formula & space group & theory & ρ_calc [g/cm3] & decomposition energy (negative if stable) [meV/atom] & cohesive energy per atom [eV per atom] \\
\hline
LiVO2(OH)2 & P21 & r²SCAN & 1.93 & 52 & 4.71 \\